bcc iron
functional: DFT-PBEsol
bulk elastic modulus: 226 GPa
measured: bulk modulus 168.3 GPa (isothermal)